First-principles data

At the r²SCAN+rVV10 level, an F atom (bonded to C; one of 3 alike) of intact adsorbed CF4 on bare monoclinic-phase HfO2 (-111) substrate (surface coverage 0.76 nm⁻²) shows a bond distance R(F–C) of 1.31 Å and a z coordinate relative to the highest non-hydrogen atom of the slab without adsorbate of 3.3 Å.

According to r²SCAN+rVV10, AlMe2Cl adsorbed on fluorinated anatase TiO2(001), with 4.7 terminal F per nm² (coverage 0.78 per nm², intact) (remark: the real surface's reconstruction is left out) has a net atoms-in-molecules (Bader) charge on the adsorbate of 0.21 e and an adsorbate-induced shift of the vacuum level of -0.29 eV.

At the optB88-vdW//rev-vdW-DF2 level, the reaction 1/2 Rh(s) + H2O2(g) → 1/2 RhO2(s) + H2O(g) (remark: not checked against measurements) shows a ΔE_elec of reaction of -2.54 eV, a reaction free energy at 200 °C with each gas at 1 bar of -2.41 eV, a reaction free energy at 300 °C with each gas at 1 bar of -2.38 eV and a reaction free energy at 400 °C with each gas at 1 bar of -2.35 eV.

According to RPBE, InP (indium(III) phosphide) (#216) ([100] tensile test at a constant confining pressure of 4 GPa, other stresses relaxed, stress and strain measured from the hydrostatically compressed state) has a Cauchy stress at 1% tensile strain of 0.55 GPa, a Cauchy stress at 2.5% tensile strain of 1.42 GPa, a Cauchy stress at 5% tensile strain of 3.02 GPa, a Cauchy stress at 7.5% tensile strain of 4.74 GPa, a Cauchy stress at 10% tensile strain of 6.56 GPa and a Cauchy stress at 12.5% tensile strain of 8.44 GPa.

At the HSE06 (relaxed in HSE06) level, the molecular O2 interstitial defect in a-InGaZnO4 (next to a void, where at charge 0 it settles as molecular O2 in the triplet state, one O lacking metal bonds and the other forming a 2.25 Å bond to Zn) (remark: a learned potential made the glass; not checked against measurements, and a related check on crystals missed; one site in one model) shows a (0/2-) charge transition level below the CBM of 0.65 eV, a (0/-) charge transition level below the CBM of 0.85 eV and a (-/2-) charge transition level below the CBM of 0.45 eV.

At the r²SCAN+rVV10//rev-vdW-DF2 level, the (111) face of RhAl (rhodium aluminide) (#221) (outer planes as cut: Al/Rh/Al/Rh at depths of 0.0/0.9/1.7/2.6 Å) (remark: not checked against measurements) shows a surface energy σ (at mid-range chemical potentials) of 2.53 J/m^2.

At the PBE0-D3(BJ)//ωB97X-D3(BJ) level, the gas-phase dissociative electron attachment e⁻ + Ge(CH2tBu)Cl3 → Ge(CH2tBu)Cl2 + Cl⁻ (remark: not checked against measurements) shows a reaction threshold energy from thermochemistry at 0 K of 0.38 eV.

According to r²SCAN+rVV10//rev-vdW-DF2, Hacac adsorbed on Al/Ir-terminated IrAl(110) (Hacac: acetylacetone (enol)) (remark: the same calculation in rev-vdW-DF2 missed its lab check) has a surface binding energy of the adsorbate, E_b (negative if bound) of -1.77 eV and an energy of formation from CH4(g), H2O(g) and H2(g) of 4.25 eV.

According to PBEsol (partly with r²SCAN force constants) + T-matrix and Boltzmann transport, Ga replacing Zr (Ga_Zr) in monoclinic zirconium dioxide (charge state -1, free-carrier scattering neglected, defect concentration 1 × 10²⁰ cm⁻³, directionally averaged) (remark: the same calculation in r2SCAN missed its lab check on dopants that give free carriers; the defect's scattering is probably a little low; the host's anharmonic force constants fit less well than usual) has a lattice thermal conductivity κ_L at 300 K including only the force-constant perturbation of the defect of 9.03 W/mK.

According to PBEsol + Boltzmann transport with a constant mean free path, MgZn2-type KAg2 (structure optimized with r2SCAN) (remark: not checked against measurements) has a transverse orbital magnetoresistance Δρ/ρ at Bλ = 100 T nm (averaged over three axes) of 1.0 %, a transverse orbital magnetoresistance Δρ/ρ at Bλ = 1000 T nm (averaged over three axes) of 35 %, an orbital Δρ/ρ (B ∥ I, three-axis average, Bℓ = 100 T nm) of 0.32 % and an orbital Δρ/ρ (B ∥ I, three-axis average, Bℓ = 1000 T nm) of 8.6 %.

At the transition-state theory on r²SCAN+rVV10 level, the reaction O-H* + Hf(NMe2)4 → O-Hf(NMe2)3* + HNMe2 (Hf(NMe2)4 = tetrakis(dimethylamido)hafnium) at a full inhibitor layer of 1,2,4-triazole (bound by triazole + OH* → C2H2N3* + H2O; 3.4 per nm²) on amorphous SiO2 film surface with an areal OH density of 4.1/nm² (lateral cell area 1.45 nm², under 10 Pa of gas) (remark: not checked against measurements; a higher saddle may lie on the way; an unconfirmed saddle; one patch of a glass that a learned potential made; the slab has a lower form; with estimated vibrations) shows a log10 of the first-order pre-exponential factor for reaction of the adsorbed species in s⁻¹ at 250 °C of 13.1 and a log k (base 10, k in s⁻¹) for the surface reaction from the adsorbed state at 250 °C of 3.6.

According to ωB97M-V//ωB97X-D3(BJ), gaseous SbFCl (name: chlorofluoroantimony) (remark: not checked against measurements) has a vertical ionization energy of 8.58 eV, an ionization energy (adiabatic) of 8.47 eV and a VEA of 1.45 eV.